compound	symmetry	functional	remark	energy of mixing from RbCl and AgCl in the Fm-3m structure [meV/atom]
cubic Rb3AgCl4	Pm-3m	PET-OMAD-S (machine-learned potential)	doubtful: the cell and its end members may not have kept one structure	111.4